DFT results

With r2SCAN, we obtain for Mn4AlGe in Pmc2_1 a magnitude of the Ge quadrupole coupling constant of 12.7 MHz and a highest nuclear quadrupole resonance frequency of germanium of 2.10 MHz. Calculations on ordered Hf0.5Ti0.5TaB2 in Pmm2 with r2SCAN yield a magnitude of the Ti quadrupole coupling constant of 11.2 MHz and a highest nuclear quadrupole resonance frequency of titanium of 2.39 MHz. Calculations on Ca3InGa in Cmcm with r2SCAN yield a magnitude of the Ga quadrupole coupling constant of 5.29 MHz and a highest nuclear quadrupole resonance frequency of gallium of 2.64 MHz. Calculations on PdInTaO6 in P42nm with r2SCAN yield a magnitude of the Ta quadrupole coupling constant of 833 MHz and a highest nuclear quadrupole resonance frequency of tantalum of 160 MHz. With r2SCAN+U, we obtain for CaVP2O7 in P-1 a magnitude of the V quadrupole coupling constant of 1.21 MHz and a highest nuclear quadrupole resonance frequency of vanadium of 0.254 MHz. Calculations on Rb2HfBr2Cl4 in I4/mmm with r2SCAN+rVV10 yield a magnitude of the Hf quadrupole coupling constant of 843 MHz, a highest nuclear quadrupole resonance frequency of hafnium of 181 MHz, an electric field gradient (EFG) Vzz at bromine nuclei of 11.9 ×10²¹ V/m², a η of the EFG at Br of 0.00, a magnitude of the Br quadrupole coupling constant of 88.7 MHz and a highest nuclear quadrupole resonance frequency of bromine of 44.4 MHz. Calculations on Sc2ZrFe4Ge4 in Immm with r2SCAN yield a magnitude of the Zr quadrupole coupling constant of 8.90 MHz, a highest nuclear quadrupole resonance frequency of zirconium of 2.39 MHz, an electric field gradient (EFG) Vzz at iron nuclei of -4.89 ×10²¹ V/m² and a η of the EFG at Fe of 0.48. Calculations on NaNbO2 in P63/mmc with r2SCAN yield a magnitude of the Nb quadrupole coupling constant of 28.1 MHz, a highest nuclear quadrupole resonance frequency of niobium of 4.68 MHz, an electric field gradient (EFG) Vzz at oxygen nuclei of -1.85 ×10²¹ V/m², a η of the EFG at O of 0.00, a magnitude of the O quadrupole coupling constant of 1.15 MHz and a highest nuclear quadrupole resonance frequency of oxygen of 0.344 MHz. With r2SCAN, we obtain for Ti2N2S in P6_3/mmc a magnitude of the N quadrupole coupling constant of 0.096 MHz, a highest nuclear quadrupole resonance frequency of nitrogen of 0.072 MHz, an electric field gradient (EFG) Vzz at sulfur nuclei of 2.39 ×10²¹ V/m², a η of the EFG at S of 0.00, a magnitude of the S quadrupole coupling constant of 4.00 MHz and a highest nuclear quadrupole resonance frequency of sulfur of 2.00 MHz. Calculations on CsSrInBr6 in P312 with r2SCAN+rVV10 yield a magnitude of the Sr quadrupole coupling constant of 17.2 MHz, a highest nuclear quadrupole resonance frequency of strontium of 2.87 MHz, an electric field gradient (EFG) Vzz at indium nuclei of -0.87 ×10²¹ V/m², a η of the EFG at In of 0.00, a magnitude of the In quadrupole coupling constant of 16.2 MHz and a highest nuclear quadrupole resonance frequency of indium of 2.70 MHz. Calculations on BaZnIrO5 in C2/c with r2SCAN yield a magnitude of the Zn quadrupole coupling constant of 7.98 MHz and a highest nuclear quadrupole resonance frequency of zinc of 2.33 MHz. With r2SCAN, we obtain for La2CuN2 in I4/mmm a magnitude of the Cu quadrupole coupling constant of 45.5 MHz, a highest nuclear quadrupole resonance frequency of copper of 22.7 MHz, an electric field gradient (EFG) Vzz at nitrogen nuclei of 2.08 ×10²¹ V/m², a η of the EFG at N of 0.00, a magnitude of the N quadrupole coupling constant of 1.03 MHz and a highest nuclear quadrupole resonance frequency of nitrogen of 0.769 MHz. Calculations on C13H8Br2O in Ccc2 with r2SCAN+rVV10 yield a magnitude of the Br quadrupole coupling constant of 552 MHz and a highest nuclear quadrupole resonance frequency of bromine of 277 MHz. Calculations on Zn2Cr2O7 in C2/c with r2SCAN+U yield a magnitude of the Cr quadrupole coupling constant of 11.3 MHz and a highest nuclear quadrupole resonance frequency of chromium of 6.52 MHz. Calculations on La2PdCuGe2 in P-6m2 with r2SCAN yield a magnitude of the Pd quadrupole coupling constant of 190 MHz, a highest nuclear quadrupole resonance frequency of palladium of 57.0 MHz, an electric field gradient (EFG) Vzz at copper nuclei of 6.56 ×10²¹ V/m², a η of the EFG at Cu of 0.00, a magnitude of the Cu quadrupole coupling constant of 34.9 MHz and a highest nuclear quadrupole resonance frequency of copper of 17.5 MHz. Calculations on Y4AlSb in F-43m with r2SCAN yield a magnitude of the Sb quadrupole coupling constant of 182 MHz and a highest nuclear quadrupole resonance frequency of antimony of 54.5 MHz. Calculations on AcCoIO6 in P312 with r2SCAN yield a magnitude of the O quadrupole coupling constant of 8.41 MHz and a highest nuclear quadrupole resonance frequency of oxygen of 2.50 MHz. With r2SCAN+rVV10, we obtain for SrLaAuSe2S in Cmcm a magnitude of the La quadrupole coupling constant of 11.6 MHz, a highest nuclear quadrupole resonance frequency of lanthanum of 2.26 MHz, an electric field gradient (EFG) Vzz at selenium nuclei of 20.7 ×10²¹ V/m², a η of the EFG at Se of 0.06, an electric field gradient (EFG) Vzz at sulfur nuclei of -7.64 ×10²¹ V/m² and a η of the EFG at S of 0.95. Calculations on ordered ZnSn0.5Si0.5As2 in I-4 with r2SCAN yield a magnitude of the As quadrupole coupling constant of 113 MHz and a highest nuclear quadrupole resonance frequency of arsenic of 61.3 MHz. With r2SCAN, we obtain for Pd12Cu6In in R-3 a magnitude of the In quadrupole coupling constant of 6.30 MHz and a highest nuclear quadrupole resonance frequency of indium of 1.05 MHz. With r2SCAN, we obtain for Li3PtIn3O8 in R-3m a magnitude of the In quadrupole coupling constant of 156 MHz and a highest nuclear quadrupole resonance frequency of indium of 25.9 MHz. With r2SCAN, we obtain for Sr5Ni2Bi in I4/mcm a magnitude of the Bi quadrupole coupling constant of 94.9 MHz and a highest nuclear quadrupole resonance frequency of bismuth of 15.8 MHz. With r2SCAN+rVV10, we obtain for CaBi2F12 in P-1 a magnitude of the Bi quadrupole coupling constant of 113 MHz and a highest nuclear quadrupole resonance frequency of bismuth of 18.8 MHz. With r2SCAN, we obtain for CsAu(NH3) in C2/c a magnitude of the N quadrupole coupling constant of 3.72 MHz and a highest nuclear quadrupole resonance frequency of nitrogen of 2.86 MHz. With r2SCAN+rVV10, we obtain for K2LiCaBr5 in Cmc2_1 a magnitude of the Ca quadrupole coupling constant of 1.33 MHz and a highest nuclear quadrupole resonance frequency of calcium of 0.264 MHz. Calculations on SrRuZnP in P4/nmm with r2SCAN yield a magnitude of the Ru quadrupole coupling constant of 72.1 MHz, a highest nuclear quadrupole resonance frequency of ruthenium of 21.6 MHz, an electric field gradient (EFG) Vzz at zinc nuclei of 1.03 ×10²¹ V/m², a η of the EFG at Zn of 0.00, a magnitude of the Zn quadrupole coupling constant of 3.05 MHz and a highest nuclear quadrupole resonance frequency of zinc of 0.914 MHz. Calculations on CaMgCu2Ga2 in P-3m1 with r2SCAN yield a magnitude of the Mg quadrupole coupling constant of 3.59 MHz, a highest nuclear quadrupole resonance frequency of magnesium of 1.08 MHz, an electric field gradient (EFG) Vzz at copper nuclei of 1.75 ×10²¹ V/m², a η of the EFG at Cu of 0.00, a magnitude of the Cu quadrupole coupling constant of 9.32 MHz and a highest nuclear quadrupole resonance frequency of copper of 4.66 MHz. Calculations on C10H12ClNO2 in P-1 with r2SCAN+rVV10 yield a magnitude of the Cl quadrupole coupling constant of 68.5 MHz and a highest nuclear quadrupole resonance frequency of chlorine of 34.3 MHz. With r2SCAN, we obtain for CaLaGa3O7 in P2_1 a magnitude of the La quadrupole coupling constant of 79.8 MHz and a highest nuclear quadrupole resonance frequency of lanthanum of 16.4 MHz. Calculations on YFe2Ga2B in P4/mmm with r2SCAN yield a magnitude of the Ga quadrupole coupling constant of 1.17 MHz, a highest nuclear quadrupole resonance frequency of gallium of 0.614 MHz, an electric field gradient (EFG) Vzz at boron nuclei of 1.30 ×10²¹ V/m², a η of the EFG at B of 0.00, a magnitude of the B quadrupole coupling constant of 1.28 MHz and a highest nuclear quadrupole resonance frequency of boron of 0.640 MHz. With r2SCAN, we obtain for La2ScAu3Ga4 in P-4m2 a magnitude of the Sc quadrupole coupling constant of 4.44 MHz and a highest nuclear quadrupole resonance frequency of scandium of 0.950 MHz. Calculations on Ca2LaZn4 in Immm with r2SCAN yield a magnitude of the La quadrupole coupling constant of 23.2 MHz and a highest nuclear quadrupole resonance frequency of lanthanum of 4.78 MHz.